DFT results

A surface Hf atom (bonded to 4 O, and to 2 Cl of the adsorbate; 0.8 Å below the adsorbate-free surface's top heavy atom) beside intact adsorbed HfCl4 on clean m-HfO2(001) (coverage 0.95 × 10¹⁴ cm⁻²) was studied in r2SCAN on r2SCAN+rVV10 geometries (remark: the surface is metastable, as it has a lower form; partly dissociated, with a bond stretched by over 18%; a bond of the surface opens), where its Bader charge of Hf (ground state) equals 2.54 e and its Bader charge of Hf (with the core hole, counting its charge) equals 2.65 e.